## SiSn (space group #8), +2% (010) biaxial strain
DFT (PBE) results
volume: 28.8 Å³/atom

## monoclinic O2Zr (space group #14)
DFT (PBE) results
bulk modulus: 188 GPa
lab value: bulk modulus = 210 GPa (O2Zr type, 7-coordinated)

## HgI2NP (space group #38), external pressure of 4 GPa
rev-vdW-DF2 results
remark: doubtful: the k-points may have missed a band edge, or a crossing of bands
electron effective mass: 0.68 m_e

## GaInPSb (space group R3m), -0.8% uniaxial strain along [0001]
LAK results
volume: 28.5 Å³/atom

## Al8Cu2PtRh (space group #21)
MACE-MPA-0 (machine-learned potential) results
shear modulus (Hill average): 49.11 GPa
Young's modulus (Hill average): 131.9 GPa

## Fe4HfTa (space group #164)
DFT (PBE) results
largest spin moment on one atom: 1.660 μB

## GeSiO4 (space group I41md)
GW (G0W0 from PBE) results
theoretical band gap: 5.06 eV

## Ce2NiSi3 (space group #187)
revTPSS results
remark: doubtful
density of states within about 0.2 eV of the Fermi level: 0.965 states/eV per atom